Calculated properties

Q: What does HSE06 give for a Mg_C-Be_C pair in cubic diamond (C) (charge +1, spin 1/2, about Cs symmetry, nucleus: C with 4 C at 1.53 to 1.54 Å, 2.38 Å from the atom with the most spin, mean of 2 alike)?
A: The smallest-magnitude principal value of the ¹³C hyperfine tensor is 17.2 MHz, the middle principal component of the carbon-13 HFC tensor (ordered by magnitude) is 17.4 MHz, the A(¹³C) principal value (largest in magnitude) is 32.8 MHz and the core-polarization contribution to the ¹³C isotropic hyperfine coupling constant is -5.11 MHz.

Task: estimate the HSE06 result for a H_i-Ga_Si pair in 4H-SiC (4H polytype, charge -1, spin 1/2, on the quasi-cubic site of Si, about Cs symmetry, nucleus: C with 3 Si at 1.85 to 1.87 Å, 1 Ga at 2.01 Å and 1 H at 2.07 Å, 2.07 Å from the atom with the most spin, mean of 2 alike) (remark: this charge is never the stable one).
Answer: smallest-magnitude principal value of the ¹³C hyperfine tensor 24.5 MHz, middle principal component of the carbon-13 HFC tensor (ordered by magnitude) 24.6 MHz, A(¹³C) principal value (largest in magnitude) 38.8 MHz and core-polarization contribution to the ¹³C isotropic hyperfine coupling constant -3.90 MHz

Q: What does HSE06 give for a C_N-Be_B pair in h-BN (space group P6_3/mmc, No. 194) (at the measured lattice, charge +1, spin 1/2, about Cs symmetry, nucleus: C with 2 B at 1.53 Å and 1 Be at 1.75 Å, part of the defect, 2.59 Å from the atom with the most spin)?
A: The smallest-magnitude principal value of the ¹³C hyperfine tensor is 30.8 MHz, the middle principal component of the carbon-13 HFC tensor (ordered by magnitude) is -48.3 MHz, the A(¹³C) principal value (largest in magnitude) is 83.8 MHz and the core-polarization contribution to the ¹³C isotropic hyperfine coupling constant is 6.98 MHz.

Task: estimate the HSE06 result for a C_N-Be_Al pair in AlN (charge -1, spin 1/2, about C3v symmetry, nucleus: C with 3 Al at 1.90 Å, part of the defect and with the most spin).
Answer: smallest-magnitude principal value of the ¹³C hyperfine tensor -18.6 MHz, middle principal component of the carbon-13 HFC tensor (ordered by magnitude) -18.6 MHz, A(¹³C) principal value (largest in magnitude) 149 MHz and core-polarization contribution to the ¹³C isotropic hyperfine coupling constant -61.9 MHz

Q: What does HSE06 give for a Na_i-C_Si pair in low quartz (SiO2) (charge 0, spin 1/2, about C1 symmetry, nucleus: C with 3 O at 1.32 to 1.38 Å, part of the defect and with the most spin)?
A: The smallest-magnitude principal value of the ¹³C hyperfine tensor is 396 MHz, the middle principal component of the carbon-13 HFC tensor (ordered by magnitude) is 397 MHz, the A(¹³C) principal value (largest in magnitude) is 612 MHz and the core-polarization contribution to the ¹³C isotropic hyperfine coupling constant is -73.6 MHz.